DFT results

formula  symmetry  case  method  longest distance from Pt to its first shell of neighbours [Å]  strain normal to the (010) plane [%]
intermetallic Nb16CuPt  Cmmm  biaxially strained by +1.6% in the (010) plane  r2SCAN  2.849  -1.910